Calculated properties

La6In2O (space group Fm-3m)
functional: r2SCAN+rVV10
remark: the magnetic order is undecided
largest atomic magnetic moment: 0.06 μB
saturation magnetisation μ_0M_s: 0.00 T
magnitude of the spin polarisation of the Fermi-level density of states: 0.00 %
FM stabilisation energy against the most favourable competing order: -4 meV per magnetic atom

rhombohedral Ge$_{2}$Te$_{3}$ (space group R$\bar{3}$m), (01$\bar{1}$8) surface plane
functional: r2SCAN+rVV10
surface energy: 0.33 J/m^2

CoCd15Sn16As24P8 (space group P1)
functional: r2SCAN+rVV10
net spin moment: 0.00 μ_B/atom

orthorhombic TaFeP (space group Pnma)
functional: DFT-r2SCAN
crystal density: 11.94 g/cm3
E$_{hull}$ (compound itself excluded from the hull): -46 meV atom⁻¹
cohesive energy of the solid: 6.05 eV per atom
total DOS at the Fermi energy: 0.23 per eV per atom

NdAsO4 (space group I41/a)
functional: DFT-r2SCAN
remark: 4f levels left out
theoretical band gap E$_{g}$: 5.01 eV

orthorhombic BaLaCuTe$_{3}$ (space group Cmcm), (011) surface plane
functional: DFT-r2SCAN
surface energy: 0.37 J/m^2

orthorhombic Ta$_{4}$SiTe$_{4}$ (space group Pbam), (100) surface plane
functional: RPBE
RPBE ΔE$_{ads}$(*H): 0.88 eV

Sr3Pd4As4 (space group Pmmm)
functional: DFT-r2SCAN
crystal density: 6.89 g/cm3
E$_{hull}$ (compound itself excluded from the hull): -2 meV atom⁻¹
cohesive energy of the solid: 4.01 eV per atom
total DOS at the Fermi energy: 0.31 per eV per atom

orthorhombic Ca$_{7}$AgPt$_{24}$O$_{48}$ (space group Cmmm)
functional: DFT-r2SCAN
shear modulus: 71 GPa
E: 192 GPa

monoclinic BaSeF (space group C2/m)
functional: r2SCAN+rVV10
crystal density: 5.40 g/cm3
E$_{hull}$ (compound itself excluded from the hull): -15 meV atom⁻¹
cohesive energy of the solid: 4.89 eV per atom

tetragonal CrTaO$_{4}$ (chromium tantalate) (space group I4$_{1}$md)
functional: DFT-HSE06
remark: the magnetic order is undecided
largest atomic magnetic moment: 2.46 μB
saturation magnetisation μ_0M_s: 0.00 T
FM stabilisation energy against the most favourable competing order: -1 meV per magnetic atom

orthorhombic NbNiAs (space group Pnma)
functional: DFT-r2SCAN
net spin moment: 0.00 μ_B/atom